When the (101̄0) surface of ScAuIn intermetallic (P6₃/mmc) (8.3 Å thin film) is calculated with HSE06 (remark: doubtful: it includes the strain energy of another functional's geometry), the surface energy per unit area is 1.30 J/m².
We ran PET-MAD-S 1.6 (machine-learned potential) on ScV₂ intermetallic (I4/mmm) and found that its cell volume per atom is 16.8 Å³/atom.
When a (110)-cut slab of barium indium tantalum oxide (BaInTaO₅) (thickness ≈ 11 Å, indices referred to the ordered cell, Ca substituted for the outermost Ba) is calculated with HISS, the CBM depth below vacuum is 3.01 eV.
When Lu₅SbTeO₁₂ (P1) is calculated with rev-vdW-DF2, the cell volume per atom is 13.2 Å³/atom.
When a neutral In interstitial in In2Ga2S3Te (Pm) (32-atom cell) is calculated with HSE06, the calculated widest DOS gap near the Fermi level EF is 0.500 eV and the calculated gap between the highest occupied and lowest unoccupied levels is 0.000 eV.
We ran r2SCAN+D4 on neutral V_Cu in CaAu₁₀Cu₂ intermetallic (P1̄) (supercell of 26 atoms) and found that its D(E) averaged from about 0.4 eV below to about 0.4 eV above EF is 0.271 states/eV per atom.
We ran HSE06 on the (001) surface of strontium niobium oxide (SrNbO₃) (Pnma) (5.7 Å thin film) (remark: doubtful) and found that its D(E) averaged from about 0.2 eV below to about 0.2 eV above EF is 0.331 states/eV per atom.
When neutral Cuᵢ in Zn₇S₄Te₃ (R3m) (42-site supercell, all Δμ = 0 relative to the elemental phases) is calculated with MACE-MPA-0 (machine-learned potential), the ΔEf is 1.16 eV.
We ran rVV10 on a neutral Sn vacancy (site 2 of 2) in Zr2TiSn2Se10 (P3m1) (45-atom cell, from the pure elements) and found that its ΔEf is 2.17 eV.
We ran r²SCAN on Bi substituting for Ge (site 1 of 2) in Y8Ge5Te (I-4) (1 in 10) and found that its D(E) averaged from about 0.4 eV below to about 0.4 eV above EF is 0.708 states/eV per atom.
When a neutral Mg vacancy in RbMgBO3 (P213) (24-atom cell, from the pure elements) is calculated with LAK (remark: doubtful: it includes the strain energy of another functional's geometry), the ΔEf is 9.04 eV.
We ran HSE06 on a neutral Mn interstitial in K3MnH5 (I4/mcm) (36-atom cell) (remark: not the ground state) and found that its calculated gap between the highest occupied and lowest unoccupied levels is 0.975 eV, its cell spin magnetic moment is 21 μ_B and its largest local spin magnetic moment μ_spin is 3.755 μ_B.
We ran TM on neutral V_Fe in barium iron phosphide (BaFeP) (P4/nmm) (supercell of 24 atoms) and found that its D(E) averaged from about 0.4 eV below to about 0.4 eV above EF is 0.832 states/eV per atom.
When Nb_Zr (4-fold site) in Zr₅Ni₄Al intermetallic (P4/m) (1 of 15 replaced) is calculated with r²SCAN, the D(E) averaged from about 0.4 eV below to about 0.4 eV above EF is 0.731 states/eV per atom.
When CsKAcBiTe4 (P2/m) is calculated with SCAN, the cell volume per atom is 42.4 Å³/atom.
When LaRuIn (P-62m) is calculated with PBEsol, the D(E) averaged from about 0.2 eV below to about 0.2 eV above EF is 0.711 states/eV per atom.
We ran HSE06 on a neutral Ga vacancy in La2Ir3Ga (R-3m) (24-atom cell, from the pure elements) (remark: doubtful: it includes the strain energy of another functional's geometry) and found that its ΔEf is 3.13 eV.
When sodium silver chloride (Na₂AgCl₃) (I4/mmm) is calculated with AM05, the lowest zone-center optical phonon frequency (negative if imaginary) is 38.88 cm⁻¹.
We ran HSE06 on the (0001) surface of MgNiO3 (R-3) (4.5 Å film) and found that its calculated band-gap energy is 3.36 eV.
We ran LDA on silver gold indium oxide (Ag₃AuIn₄O₈) (R3̄m) and found that its me* is 0.82 m_0.
We ran HISS on P_O in lithium iridium oxide (Li₈IrO₆) (R3̄) (dopant: P, 16.7%) and found that its D(E) averaged from about 0.4 eV below to about 0.4 eV above EF is 0.000 states/eV per atom, its cell spin magnetic moment is 2 μ_B and its largest local spin magnetic moment μ_spin is 0.637 μ_B.
When neutral V_Ge in calcium rhodium germanide (CaRh₂Ge₂) (I4/mmm) (supercell of 25 atoms) is calculated with PBEsol, the D(E) averaged from about 0.4 eV below to about 0.4 eV above EF is 0.438 states/eV per atom.
We ran TASK on neutral Np_Al in NpAl₂ intermetallic (Fd3̄m) (supercell of 24 atoms) (remark: doubtful: the cells may be in different spin or electronic states, so their differences needn't come from the stated change) and found that its D(E) averaged from about 0.4 eV below to about 0.4 eV above EF is 1.128 states/eV per atom, its spin polarisation in the vicinity of the Fermi level is 51.42 %, its cell spin magnetic moment is 35.94 μ_B and its largest local spin magnetic moment μ_spin is 4.174 μ_B.
When SiC3O8 (C2) is calculated with WC (remark: doubtful), the mh* (harmonic average over directions) is 2.683 m_0.
We ran r2SCAN+D3(BJ) on Sb_S (site 2 of 3) in Sn₂HfS₃Se₃ (P3m1) (1 of 12 replaced) (remark: doubtful: the moment doesn't fit the electron count, so bands are partly filled on this k-mesh) and found that its cell spin magnetic moment is 0.782 μ_B and its largest local spin magnetic moment μ_spin is 0.161 μ_B.
We ran r²SCAN on beryllium mercury telluride (BeHg₂Te₃) (Cm) and found that its lattice parameter a is 7.644 Å, its b lattice parameter is 13.20 Å and its unit-cell parameter c is 7.232 Å.
We ran PBEsol on the (110) surface of Co₅GeSi₄ (P4/m) (13.6 Å thin film) and found that its workfunction is 4.65 eV.
We ran PBEsol+DMFT on lanthanum iron nickel germanide (La₂FeNiGe₄) (Amm2) and found that its maximum long-time d-shell magnetic moment in the paramagnetic phase is 1.254 μ_B and its max. instantaneous d moment is 2.048 μ_B.
When the (010) surface of Ba₂CN₂I₂ (C2/m) (11.9 Å thin film) is calculated with HISS (remark: doubtful: the cells may differ in a second way, such as a distortion that only some of them made, so their differences needn't come from the stated change), the ionization potential is 6.01 eV.
When the (001) surface of TaPd3 (Pmmn) (4.8 Å film) is calculated with HSE06 (remark: doubtful: it includes the strain energy of another functional's geometry), the surface energy per unit area is 1.69 J/m².
When the (100) surface of strontium arsenide (Sr₃As₂) (Immm) (9.1 Å thin film) is calculated with r²SCAN, the surface energy per unit area is 0.76 J/m².
When the (11-20) surface of AuCu2Sn3 (R-3) (10.9 Å film) is calculated with HSEsol, the workfunction is 4.42 eV.